First-principles data

Calculations on monoclinic ScCoTiSi2 (#12) ((100)-plane biaxial strain: +3%, cell clamped out of plane) with r2SCAN yield a nearest-neighbor distance averaged over all atoms of 2.463 Å, a min. Co–1NN distance of 2.262 Å and a distance from Co to its farthest first-shell neighbor of 2.378 Å. Calculations on orthorhombic Y2Ni2Zn (#71) (under +1.5% shear between [100] and [010]) with r2SCAN yield a nearest-neighbor distance averaged over all atoms of 2.614 Å, a min. Y–1NN distance of 2.806 Å and a distance from Y to its farthest first-shell neighbor of 3.514 Å. Calculations on rhombohedral AuRhO2 (#166) (under +5.4% shear between [1-100] and [0001]) with HSE06 yield a nearest-neighbor distance averaged over all atoms of 2.042 Å. Calculations on monoclinic Cu3Pd3In2SnSb (#6) ((001)-plane biaxial strain: +1.5%, cell clamped out of plane) with r2SCAN yield a nearest-neighbor distance averaged over all atoms of 2.634 Å, a min. Sb–1NN distance of 2.487 Å and a distance from Sb to its farthest first-shell neighbor of 2.990 Å. With r2SCAN, we obtain for Pb3Ge5Se2Te6 (Cm) (+1% uniaxial strain along [100], other dimensions held) a nearest-neighbor distance averaged over all atoms of 2.808 Å, a min. Ge–1NN distance of 2.555 Å and a distance from Ge to its farthest first-shell neighbor of 3.533 Å. With rVV10, we obtain for monoclinic C10H24P2O4 (#12) (+2% axial strain along [001] at fixed cross-section) a nearest-neighbor distance averaged over all atoms of 1.213 Å, a min. O–1NN distance of 1.270 Å and a distance from O to its farthest first-shell neighbor of 1.270 Å. Calculations on Ti3SeTe5 (P3m1) (+3% shear strain between [1-100] and [11-20]) with r²SCAN+D3(BJ) yield a nearest-neighbor distance averaged over all atoms of 2.701 Å, a min. Se–1NN distance of 2.540 Å and a distance from Se to its farthest first-shell neighbor of 2.563 Å. Calculations on orthorhombic GeSi7C2 (#44) (lattice fixed to that of SnSi7C2) with PBEsol yield a nearest-neighbor distance averaged over all atoms of 2.131 Å and a mean distance d_avg of the 4 nearest atoms from the Ge site of 2.520 Å. Calculations on tetragonal Ti3Pt4 (#139) (lattice fixed to that of Ti3Cu4) with r2SCAN yield a nearest-neighbor distance averaged over all atoms of 2.528 Å and an average distance from the Pt site to the atoms in its nearest-neighbour shell of 2.740 Å. With r2SCAN, we obtain for orthorhombic Pt3Hg5 (#65) (lattice fixed to that of Pt3Ag5) a nearest-neighbor distance averaged over all atoms of 2.779 Å and a mean distance d_avg of the 12 nearest atoms from the Hg site of 2.860 Å. Calculations on monoclinic HfTi5Sn2O (#8) (lattice fixed to that of Ti5CrSn2O) with r2SCAN yield a nearest-neighbor distance averaged over all atoms of 2.241 Å and an average distance from the Hf site to the atoms in its nearest-neighbour shell of 2.119 Å. With HSE06+D3, we obtain for tetragonal Au2Bi2O2SSe (#99) (lattice fixed to that of Ag2Bi2O2SSe) a nearest-neighbor distance averaged over all atoms of 2.517 Å and a mean distance d_avg of the 8 nearest atoms from the Au site of 2.764 Å.